Simulation summary

melt-quenched amorphous InGaZnO4 (quench rate 270 K/ps), O atom (bonded to 2 In and 1 Ga at 1.83 to 2.24 Å), pristine structure from quench run 2
functional: DFT-r2SCAN
remark: such values missed their lab check; a learned potential made the glass
quadrupole coupling C_Q of ¹⁷O: 4.94 MHz
field-gradient asymmetry η: 0.65